First-principles data

crystal, case, functional, remark, result
clean anatase TiO₂ (101) surface, "reaction Ti(NMe2)3* → Ti(NMe2)2* + NMe2* (further dissociation; following Ti(NMe2)4 → Ti(NMe2)3* + NMe2*; the grafted Ti is bonded to three O of the surface), lateral cell size 1.16 nm²", r2SCAN+rVV10, charges from the smooth valence density, transition-state Bader charge of the reacting nitrogen atom -1.22 e
GaN(0001̄) surface with hydrogen adatoms, "reaction AlCH3(g) + H* → AlH(CH3)* (insertion in a surface bond) at a surface N atom, three-quarters of the surface atoms H-terminated, A = 1.05 nm² per cell", r2SCAN+rVV10, -, transition-state Bader charge of the reacting N atom -1.53 e; transition-state Bader charge of the reacting H atom -0.31 e; transition-state Bader charge of the reacting Al atom 1.75 e
otherwise H-covered InN(0001), "reaction SiH2(g) + NH2* → NH(SiH3)* (insertion in a surface bond) at a surface In atom, H on three top atoms in four, a neighbouring In bears H, 1.30 nm² cell", r2SCAN+rVV10, the surface rearranged as it relaxed, transition-state Bader charge of the reacting N atom -1.52 e; transition-state Bader charge of the reacting H atom -0.09 e; transition-state Bader charge of the reacting Si atom 2.09 e
"hydroxylated hexagonal La2O3(0001), with 10.0 OH per nm²", "reaction OH* + NH3 → NH2* + H2O (surface group's replacement), 1.20 nm² cell", r2SCAN+rVV10, the saddle covers only a later part of the step, transition-state Bader charge of the reacting N atom -1.37 e